DFT results

Calculations on an Ir_{Mo} center in MgMoN2 (#194) (substituted fraction x = 1/8) with r2SCAN meta-GGA yield an a of 2.934 Å, a unit cell dimension c of 10.53 Å, an avg. dopant–NN distance (6 neighbors) of 2.202 Å and a volume change per atom of 1.265 %.
With GGA-PBEsol, we obtain for a Cu_{Ni} center (site 1 of 8) in MnFe3Co4Ni8 (#25) (with 12.5% copper) an a of 3.472 Å, a unit-cell parameter b of 3.543 Å, a unit cell dimension c of 13.94 Å, an avg. dopant–NN distance (12 neighbors) of 2.499 Å and a volume change per atom of 0.664 %.
With r2SCAN meta-GGA, we obtain for a Br_{S} center (site 5 of 5) in MgZn5S5Te (#156) (substituted fraction x = 1/15) an a of 3.977 Å, a unit cell dimension c of 19.42 Å, an avg. dopant–NN distance (4 neighbors) of 2.704 Å and a volume change per atom of 2.946 %.
With r2SCAN meta-GGA, we obtain for B substituting for N (next to 3 Hf and 3 Zr) in HfZrNbN2 (R3m) (7.14% B) an a of 3.199 Å, a unit cell dimension c of 23.10 Å, an avg. dopant–NN distance (6 neighbors) of 2.297 Å and a volume change per atom of 0.985 %.
Calculations on a Zn_{Ga} center (site 1 of 3) in InGa3TeS3 (#156) (substituted fraction x = 1/12) with r²SCAN+D3(BJ) yield an a of 3.781 Å, a unit cell dimension c of 15.86 Å, an avg. dopant–NN distance (4 neighbors) of 2.394 Å and a volume change per atom of -1.422 %.
Calculations on Ba2N2F (#15) with r2SCAN meta-GGA yield an a of 13.86 Å, a unit-cell parameter b of 4.194 Å, a unit cell dimension c of 7.013 Å, a crystal density of 5.405 g/cm^3, a ⟨d_NN⟩ of 2.087 Å and a conventional-cell β of 104.2 degrees.
Calculations on an Ir_{Cd} center in wurtzite cadmium(II) sulfide (substituted fraction x = 1/18) with r2SCAN meta-GGA yield an a of 4.146 Å, a unit cell dimension c of 6.748 Å, an avg. dopant–NN distance (4 neighbors) of 2.381 Å and a volume change per atom of -1.152 %.
With r2SCAN meta-GGA, we obtain for a W_{V} center in VPt7Ge2 (#139) (substituted fraction x = 1/5) an a of 3.951 Å, a unit cell dimension c of 20.43 Å, an avg. dopant–NN distance (12 neighbors) of 2.766 Å and a volume change per atom of 0.313 %.